Simulation summary

| Formula | Space group | Theory | Result | experiment |
|---|---|---|---|---|
| C15 NaPt2 | Fd-3m | phonons alone in r²SCAN, at 300 K | electron mean free path λ at 300 K (r2SCAN) 13.0 nm | - |
| actinium oxychloride (AcOCl) | P4/nmm | r²SCAN+rVV10 | theoretical density 7.26 g/cm³; energy relative to the most stable decomposition products -244 meV atom⁻¹; cohesive energy per atom 6.26 eV atom⁻¹ | density 7.23 g/cm³ (298 K) |